Computed values

r²SCAN predicts that F_i at the 30° Shockley partial in silicon (Fd3̄m) (Burgers vector 1/6⟨112⟩, line along ⟨110⟩, glide plane (111), core structure: glide set, with its core atoms paired along the line, one defect per 15.4 Å of line) (remark: this method missed its lab check) has an Eb to the dislocation (Eb > 0 attractive), EF at midgap, q_core = -1, q_bulk = +1 of 1.01 eV, a binding energy to the dislocation in charge state +1 (positive = attractive) of 0.77 eV and a binding energy to the dislocation in charge state -1 (positive = attractive) of 1.36 eV.
RPBE on PBEsol geometries predicts that interstitial B at the ⟨100⟩ edge dislocation in Mo (Im-3m) (Burgers vector ⟨100⟩, line along ⟨011⟩, glide plane (011), one defect per 8.9 Å of line) (remark: the same calculation in r2SCAN missed its lab check in other metals) has a defect–dislocation binding energy, positive for attraction of 3.09 eV.
dielectric-dependent r2SCAN hybrid on r2SCAN geometries predicts that S substituting for C at the Si-core basal-plane 90° Shockley partial in silicon carbide (P6₃mc) (4H polytype, Burgers vector 1/3⟨1-100⟩, line along ⟨11-20⟩, glide plane (0001), core structure: glide set, with the double-period reconstruction, one defect per 12.3 Å of line) (remark: the same calculation in r2SCAN missed its lab check in Si) has a binding energy to the dislocation in charge state +2 (positive = attractive) of 1.35 eV.
dielectric-dependent r2SCAN hybrid on r2SCAN geometries predicts that substitutional Fe on the Ga site at the As-core 90° Shockley partial in gallium(III) arsenide (F4̄3m) (Burgers vector 1/6⟨112⟩, line along ⟨110⟩, glide plane (111), core structure: glide set, with the double-period reconstruction, one defect per 16.0 Å of line) (remark: the same calculation in r2SCAN missed its lab check in Si; includes the potential of a charged line, which depends on the cell) has a binding energy to the dislocation in charge state -1 (positive = attractive) of 0.77 eV.
HSE06 on r2SCAN geometries predicts that F_i at the core of the mixed threading dislocation with b = 1/3⟨11-23⟩ in gallium(III) nitride (P6₃mc) (Burgers vector b = 1/3⟨11-23⟩, ξ ∥ [0001], glide plane (11̄00), most stable core structure found, defect spacing of 10.4 Å along the dislocation line) (remark: the same calculation in r2SCAN missed its lab check in Si; the core shifts or is rebuilt, so it depends on the defects' spacing; may not be converged with the cell's size) has an Eb to the dislocation (Eb > 0 attractive), EF at midgap, q_core = 0, q_bulk = -1 of 3.43 eV, a binding energy to the dislocation in charge state +2 (positive = attractive) of 5.25 eV and a binding energy to the dislocation in charge state -1 (positive = attractive) of 3.29 eV.
RPBE on PBEsol geometries predicts that H interstitial at the (1/2)⟨110⟩ dislocation of 60° character in copper (Fm3̄m) (slip vector 1/2⟨110⟩ on (111), line sense along ⟨110⟩, one defect per 7.6 Å of dislocation length) (remark: the same calculation in r2SCAN missed its lab check) has a defect–dislocation binding energy, positive for attraction of 0.09 eV.
dielectric-dependent r2SCAN hybrid on r2SCAN geometries gives F_i at the 30° Shockley partial in germanium (Fd3̄m) (Burgers vector 1/6⟨112⟩, line along ⟨110⟩, glide plane (111), core structure: glide set, with its core atoms paired along the line, one defect per 16.1 Å of line) (remark: the same calculation in r2SCAN missed its lab check in Si; an electronic state is unsure) a binding energy to the dislocation in charge state -1 (positive = attractive) of 0.76 eV.